Calculated properties

clean RuAl(110) slab, C atom (bonded to 3 H and N; one of 6 alike) of intact adsorbed HfCp(NMe2)3, 1.00 nm⁻² coverage by PBEsol ΔSCF on r2SCAN+rVV10 geometries (remark: its lab check passed, but had no case like this; partly dissociated, with a bond stretched by over 18%; at best metastable, as a reacted form is lower) -> core-level C 1s binding energy (from the Fermi level, calibrated to one measured line) 285.44 eV
hydroxylated m-HfO2(-111) with terminal and bridging OH coverages of 2.3 and 2.3 nm⁻², C atom (in C12H30HfN3; bonded to 2 H, N and C; one of 5 alike) of the adsorbed product of the step O-H* + Hf(NEt2)4 → O-Hf(NEt2)3* + HNEt2, 0.76 nm⁻² coverage by PBEsol ΔSCF on r2SCAN+rVV10 geometries (remark: its lab check passed, but had no case like this; the product may have lower forms) -> core-level C 1s binding energy (from the vacuum level of the adsorbate-free surface, calibrated to one measured line) 290.55 eV
dried amorphous SiO2, with strained, exposed Si and 1.4 free OH per nm², C atom (in C6H10; bonded to 2 C, and to Si of the surface) of reacted 3-hexyne (inserted into a surface Si-O bond), coverage 0.69 per nm² by HSE06 ΔSCF on r2SCAN+rVV10 geometries (remark: its lab check passed, but had no case like this; one small patch, and a learned potential made the glass; the surface is metastable, as it has a lower form; other products may be lower) -> core-level C 1s binding energy (from the vacuum level of the adsorbate-free surface, calibrated to one measured line) 289.39 eV
bare α-Al2O3(0001), C atom (bonded to 3 H and C) of intact adsorbed EtSH, coverage 0.73 per nm² by HSE06 ΔSCF on r2SCAN+rVV10 geometries (remark: its lab check passed, but had no case like this) -> core-level C 1s binding energy (from the vacuum level of the adsorbate-free surface, calibrated to one measured line) 290.57 eV
clean TiN(100) slab, C atom (bonded to 3 H and C; one of 2 alike) of intact adsorbed iPrOH, 0.86 nm⁻² coverage by PBEsol ΔSCF on r2SCAN+rVV10 geometries (remark: its lab check passed, but had no case like this; the hole is probably overscreened in this small cell) -> core-level C 1s binding energy (from the Fermi level, calibrated to one measured line) 286.23 eV
bare W(110) slab, C atom (bonded to 3 H and S) of intact adsorbed MeSH, 0.88 nm⁻² coverage by RPBE ΔSCF on r2SCAN+rVV10 geometries (remark: its lab check passed, but had no case like this; at best metastable, as a reacted form is lower) -> core-level C 1s binding energy (from the Fermi level, calibrated to one measured line) 284.99 eV
buckled-dimer Si0.5Ge0.5(100)p(2×2) surface without adsorbates, C atom (in C4H12NSi; bonded to 3 H and Si; one of 2 alike) of reacted SiMe2(NMe2)2 (split into C4H12NSi (on Ge and Si) and C2H6N (on Si)), 0.82 nm⁻² coverage by PBEsol ΔSCF on r2SCAN+rVV10 geometries (remark: its lab check passed, but had no case like this; one random arrangement of the alloy; other products may be lower) -> core-level C 1s binding energy (from the vacuum level of the adsorbate-free surface, calibrated to one measured line) 289.68 eV
gaseous N,N'-diisopropylacetamidine (HiPr-amd), C atom (bonded to H, N and 2 C; C-N 1.45 Å, C-C 1.52 to 1.53 Å), isolated molecular species by HSE06 ΔSCF on r2SCAN+rVV10 geometries -> core-level C 1s binding energy (from the vacuum level, calibrated to one measured line) 290.83 eV, core-level C 1s binding-energy shift (relative to C bonded to 4 H in gaseous CH4) -0.01 eV
bare Cu(111) slab, C atom (bonded to N, and to 3 Cu of the surface) of intact adsorbed CN, 1.14 nm⁻² coverage by r2SCAN ΔSCF on r2SCAN+rVV10 geometries (remark: its lab check passed, but had no case like this) -> core-level C 1s binding energy (from the Fermi level, calibrated to one measured line) 283.99 eV
β-Si3N4(0001) with 6.0 F and 6.0 NH per nm², C atom (in C4H12HfO4; bonded to 3 H and O; C-O 1.45 Å) of reacted Hf(OMe)4 (turned into C4H12FHfO4 (with F from the slab, on Si)), 0.67 nm⁻² coverage by PBEsol ΔSCF on r2SCAN+rVV10 geometries (remark: its lab check passed, but had no case like this; other products may be lower) -> core-level C 1s binding energy (from the vacuum level of the adsorbate-free surface, calibrated to one measured line) 291.78 eV
2×1-reconstructed Si(100) slab with both atoms of every dimer singly Cl-terminated, C atom (in C2H5; bonded to 2 H and C, and to Si of the surface) of reacted GaEt3 (split into C4H10ClGa (with Cl from the slab, with no bond to the surface) and C2H5 (on Si)), 0.85 nm⁻² coverage by r2SCAN ΔSCF on r2SCAN+rVV10 geometries (remark: its lab check passed, but had no case like this; other products may be lower) -> core-level C 1s binding energy (from the vacuum level of the adsorbate-free surface, calibrated to one measured line) 289.18 eV
bare Mo(110) slab, C atom (in C12H11Mo; bonded to H, 2 C and Mo; one of 6 alike) of reacted Mo(C6H6)2 (split into C12H11Mo (on Mo) and H (on Mo)), 0.89 nm⁻² coverage by r2SCAN ΔSCF on r2SCAN+rVV10 geometries (remark: its lab check passed, but had no case like this; other products may be lower) -> core-level C 1s binding energy (from the Fermi level, calibrated to one measured line) 284.53 eV